Simulation summary

In9SnBi2 (space group No. 123) was studied in r²SCAN, where its enthalpy of formation equals 0.05 eV atom⁻¹.